We ran r2SCAN on AlGa5P4Sb2 [Pmm2] (remark: doubtful) and found that its CBM effective mass is 0.17 m_e. When PtNiO4 [P-3m1] is calculated with r²SCAN+SOC, the CBM effective mass is 1.27 m_e. When SnHf3O8 [R-3m] (at a pressure of 15 GPa) is calculated with r2SCAN (remark: doubtful: two programs disagree under PBEsol), the CBM effective mass is 0.99 m_e. We ran r2SCAN on Ge2Sn3ZnO6 [P4mm] (at a pressure of 2 GPa) and found that its CBM effective mass is 0.35 m_e. We ran r2SCAN on InCs3F4 [R3m] and found that its CBM effective mass is 0.68 m_e. We ran HSE06+D3 on C7H5P [Pc] (uniaxial strain ∥ [010]: +1%, transverse dimensions constant) (remark: doubtful: the cell may not be fully relaxed) and found that its CBM effective mass is 2.17 m_e. When coesite (SiO2) [C2/c] (+2% biaxial strain in the (100) plane, other dimensions held) is calculated with mBJ, the CBM effective mass is 0.53 m_e. In the lab, SiO2 (amorphous) shows an electron mass of 0.5 m_e (film, tunnelling effective mass, thermally grown thin oxide, Fowler-Nordheim tunnelling). We ran r²SCAN+D3(BJ) on Pb4H6Cl10Si4 [P-1] (-1.2% uniaxial strain along [100]) (remark: doubtful) and found that its CBM effective mass is 1.01 m_e. When Ca2TeF2 [P-3m1] (-1.5% biaxial strain in the (11-20) plane) is calculated with LDA, the CBM effective mass is 0.54 m_e. We ran r²SCAN+D3(BJ) on C6H8N8O8 [C2/m] (at a pressure of 4.5 GPa) and found that its CBM effective mass is 1.30 m_e. We ran r2SCAN on ZnTiP2O8 [C2/m] (remark: doubtful) and found that its CBM effective mass is 2.94 m_e. When AgCNSe [Pnnm] is calculated with PBEsol, the CBM effective mass is 0.45 m_e. We ran HSE06+D3(BJ) on C10H6Ga2F4N4 [C2/m] (uniaxial strain ∥ [001]: +3%, transverse dimensions constant) and found that its CBM effective mass is 3.15 m_e. When magnesium tin nitride [R-3m] is calculated with r²SCAN+D3(BJ), the CBM effective mass is 0.20 m_e. When Li6PO5I [F-43m] is calculated with LDA, the CBM effective mass is 0.54 m_e. We ran vdW-DF-cx on brannerite-type zinc metavanadate (under uniaxial strain of -1% in the [001] direction) (remark: doubtful) and found that its CBM effective mass is 1.60 m_e.